bare Ir(111), ordered monolayer of the phosphonic acid C2H7O3P (R-PO(OH)2 → RPO3H* + ½ H2, R = ethyl), 5.24 molecules per nm², 1 per cell
functional: optB88-vdW on rev-vdW-DF2 geometries
remark: this kind of calculation missed its lab check; such changes were mostly too negative; noisy by about 0.05 eV
work function shift relative to the uncoated surface: -2.76 eV

unmodified GaN (101̄0) surface, ordered monolayer of the amine C18H39N (R-NH2 → RNH2*, R = octadecyl), coverage 4.06 molecules nm⁻², 2 per surface cell
functional: rev-vdW-DF2
remark: this kind of calculation missed its lab check; such changes were mostly too negative; protons moved, so the layer isn't quite the equation's product
change in work function after coating, taken as the vacuum-level step with band bending neglected: -1.68 eV

pristine anatase TiO₂(101), ordered monolayer of the thiol C6H5F9S (R-SH → RS* + H*, R = 1H,1H,2H,2H-perfluorohexyl, H* on a surface anion), coverage 2.58 molecules nm⁻², 1 per surface cell
functional: rev-vdW-DF2
remark: this kind of calculation missed its lab check; such changes were mostly too negative; protons moved, so the layer isn't quite the equation's product
change in work function after coating, taken as the vacuum-level step with band bending neglected: -0.59 eV

bare rutile SnO2(110), ordered monolayer of the carboxylic acid C7HF5O2 (R-COOH → RCOO* + H*, R = pentafluorophenyl, H* on a surface anion), 2.33 molecules per nm², 1 per cell
functional: optB88-vdW on rev-vdW-DF2 geometries
remark: this kind of calculation missed its lab check; sensitive to the slab's thickness; such changes were mostly too negative
change in work function after coating, taken as the vacuum-level step with band bending neglected: -1.28 eV

pristine Rh(111), ordered monolayer of the amine C12H27N (R-NH2 → RNH2*, R = dodecyl), coverage 4.02 molecules nm⁻², 1 per surface cell
functional: optB88-vdW on rev-vdW-DF2 geometries
remark: this kind of calculation missed its lab check; such changes were mostly too negative; noisy by about 0.05 eV
work function shift relative to the uncoated surface: -2.87 eV

4H-SiC(0001) with one OH on every top-layer Si atom, ordered monolayer of the aminosilane C12H29NSi (O-H* + R-SiMe2(NMe2) → O-SiMe2R* + HNMe2, R = octyl), coverage 2.44 molecules nm⁻², 1 per surface cell
functional: optB88-vdW on rev-vdW-DF2 geometries
remark: this kind of calculation missed its lab check; on the hexagonally stacked one of this polytype's two terraces; such changes were mostly too negative; the uncoated slab has two close forms, which differ in work function
change in work function after coating, taken as the vacuum-level step with band bending neglected: -0.18 eV

bare wurtzite ZnO(10-10), ordered monolayer of the thiol C6HF5S (R-SH → RS* + H*, R = pentafluorophenyl, H* on a surface anion), 2.98 molecules per nm², 1 per cell
functional: rev-vdW-DF2
remark: this kind of calculation missed its lab check; such changes were mostly too negative
change in work function after coating, taken as the vacuum-level step with band bending neglected: 0.26 eV

pristine Ru(0001), ordered monolayer of the phosphonic acid C12H27O3P (R-PO(OH)2 → RPO3H* + ½ H2, R = dodecyl), coverage 4.54 molecules nm⁻², 2 per surface cell
functional: rev-vdW-DF2
remark: this kind of calculation missed its lab check; such changes were mostly too negative
work function shift relative to the uncoated surface: -2.69 eV

bare WC(0001), ending in W, ordered monolayer of the phosphonic acid C12H27O3P (R-PO(OH)2 → RPO3H* + ½ H2, R = dodecyl), coverage 3.42 molecules nm⁻², 1 per surface cell
functional: optB88-vdW on rev-vdW-DF2 geometries
remark: this kind of calculation missed its lab check; such changes were mostly too negative; noisy by about 0.05 eV
work function shift relative to the uncoated surface: -2.49 eV

α-quartz SiO2(10-10) with 7.6 vicinal silanols per nm², ordered monolayer of the silanetriol C10H7F17O3Si (O-H* + R-Si(OH)3 → O-Si(OH)2R* + H2O, R = 1H,1H,2H,2H-perfluorodecyl), coverage 3.82 molecules nm⁻², 1 per surface cell
functional: rev-vdW-DF2
remark: this kind of calculation missed its lab check; such changes were mostly too negative; the silanes aren't cross-linked
change in work function after coating, taken as the vacuum-level step with band bending neglected: 2.05 eV

unmodified NiAl (110) surface, ordered monolayer of the thiol C7H8S (R-SH → RS* + ½ H2, R = benzyl), coverage 4.33 molecules nm⁻², 2 per surface cell
functional: rev-vdW-DF2
remark: this kind of calculation missed its lab check; such changes were mostly too negative
work function shift relative to the uncoated surface: -1.37 eV

pristine Al(111), ordered monolayer of the phosphonic acid C6H7O3P (R-PO(OH)2 → RPO3* + H2, R = phenyl), coverage 4.84 molecules nm⁻², 2 per surface cell
functional: BEEF-vdW on rev-vdW-DF2 geometries
remark: this kind of calculation missed its lab check; such changes were mostly too negative; a thicker slab binds a little more weakly; the molecules pull a cation off the surface, and may etch it
work function shift relative to the uncoated surface: -1.73 eV

pristine Pd(111), ordered monolayer of the amine C10H6F17N (R-NH2 → RNH2*, R = 1H,1H,2H,2H-perfluorodecyl), coverage 3.05 molecules nm⁻², 1 per surface cell
functional: rev-vdW-DF2
remark: this kind of calculation missed its lab check; r2SCAN+rVV10's magnetism here may be an artefact; such changes were mostly too negative
work function shift relative to the uncoated surface: -1.00 eV

unmodified ZrO₂(1̄11) in the monoclinic phase, ordered monolayer of the phosphonic acid C6H6F9O3P (R-PO(OH)2 → RPO3H* + H*, R = 1H,1H,2H,2H-perfluorohexyl, H* on a surface anion), coverage 2.25 molecules nm⁻², 1 per surface cell
functional: r2SCAN+rVV10 on rev-vdW-DF2 geometries
remark: this kind of calculation missed its lab check; such changes were mostly too negative; protons moved, so the layer isn't quite the equation's product
change in work function after coating, taken as the vacuum-level step with band bending neglected: 0.25 eV

pristine Re(0001), ordered monolayer of the carboxylic acid C9H18O2 (R-COOH → RCOO* + ½ H2, R = octyl), coverage 3.81 molecules nm⁻², 1 per surface cell
functional: optB88-vdW on rev-vdW-DF2 geometries
remark: this kind of calculation missed its lab check; such changes were mostly too negative; noisy by about 0.05 eV
work function shift relative to the uncoated surface: -1.59 eV

pristine Pt(111), ordered monolayer of the amine C12H27N (R-NH2 → RNH2*, R = dodecyl), coverage 4.28 molecules nm⁻², 2 per surface cell
functional: r2SCAN+rVV10 on rev-vdW-DF2 geometries
remark: this kind of calculation missed its lab check; such changes were mostly too negative
work function shift relative to the uncoated surface: -3.47 eV

hydroxylated monoclinic HfO2(001), with 7.6 bridging OH per nm², ordered monolayer of the aminosilane C16H37NSi (O-H* + R-SiMe2(NMe2) → O-SiMe2R* + HNMe2, R = dodecyl), 2.53 molecules per nm², 2 per cell
functional: optB88-vdW on rev-vdW-DF2 geometries
remark: this kind of calculation missed its lab check; such changes were mostly too negative
change in work function after coating, taken as the vacuum-level step with band bending neglected: -0.34 eV

clean alpha-Al₂O₃ (11̄02), ordered monolayer of the amine C18H39N (R-NH2 → RNH2*, R = octadecyl), coverage 2.74 molecules nm⁻², 2 per surface cell
functional: BEEF-vdW on rev-vdW-DF2 geometries
remark: this kind of calculation missed its lab check; such changes were mostly too negative
change in work function after coating, taken as the vacuum-level step with band bending neglected: -1.82 eV

Ge(111), with one H on each top Ge atom, ordered monolayer of the alkene C12H7F17 (Ge-H* + R-CH=CH2 → Ge-CH2CH2R*, R = 1H,1H,2H,2H-perfluorodecyl), 2.41 molecules per nm², 1 per cell
functional: BEEF-vdW on rev-vdW-DF2 geometries
remark: this kind of calculation missed its lab check; such changes were mostly too negative
change in work function after coating, taken as the vacuum-level step with band bending neglected: -0.06 eV

bare rutile GeO₂(110), ordered monolayer of the amine C12H27N (R-NH2 → RNH2*, R = dodecyl), coverage 4.2 molecules nm⁻², 3 per surface cell
functional: rev-vdW-DF2
remark: this kind of calculation missed its lab check; sensitive to the slab's thickness; such changes were mostly too negative; not every molecule is bonded to the surface
change in work function after coating, taken as the vacuum-level step with band bending neglected: -2.91 eV

pristine Ta(110), ordered monolayer of the phosphonic acid C11H23O3P (R-PO(OH)2 → RPO3H* + ½ H2, R = undec-10-enyl), coverage 3.72 molecules nm⁻², 2 per surface cell
functional: BEEF-vdW on rev-vdW-DF2 geometries
remark: this kind of calculation missed its lab check; such changes were mostly too negative
work function shift relative to the uncoated surface: -2.06 eV

bare MgO(100), ordered monolayer of the alcohol C8H18O (R-OH → RO* + H*, R = octyl, H* on a surface anion), 3.79 molecules per nm², 1 per cell
functional: BEEF-vdW on rev-vdW-DF2 geometries
remark: this kind of calculation missed its lab check; such changes were mostly too negative; protons moved, so the layer isn't quite the equation's product
change in work function after coating, taken as the vacuum-level step with band bending neglected: -0.48 eV

unmodified AlN (101̄0) surface, ordered monolayer of the carboxylic acid C5H10O2 (R-COOH → RCOO* + H*, R = butyl, H* on a surface anion), coverage 3.24 molecules nm⁻², 1 per surface cell
functional: BEEF-vdW on rev-vdW-DF2 geometries
remark: this kind of calculation missed its lab check; such changes were mostly too negative
change in work function after coating, taken as the vacuum-level step with band bending neglected: -1.41 eV

pristine Au(111), ordered monolayer of the sulfonic acid C4H10O3S (R-SO3H → RSO3* + ½ H2, R = butyl), coverage 3.92 molecules nm⁻², 2 per surface cell
functional: rev-vdW-DF2
remark: this kind of calculation missed its lab check; such changes were mostly too negative; without the herringbone reconstruction
work function shift relative to the uncoated surface: -0.30 eV